Calculated properties

According to r²SCAN, diffusion of interstitial Cd in tetragonal molybdenum silicide (MoSi2) (No. 139) (remark: not checked against measurements; may not be converged with the cell's size; a lower, disordered structure isn't counted) has a highest saddle-point energy along the Cd diffusion path relative to bulk Cd of 8.50 eV.